Simulation summary

the gas-phase protolysis Ta(CH3)3Cl2 + CH3SH → Ta(CH3S)(CH3)3Cl + HCl by ωB97X-D3(BJ) -> length of the newly formed Ta–S bond in the first product 2.37 Å, Mayer bond index for the Ta-S bond formed in the first product 1.20, Hirshfeld charge of Ta in the first product 0.64 e, d(H–Cl) of the new bond in the second product 1.28 Å, Mayer bond order of the new H-Cl bond in the second product 0.99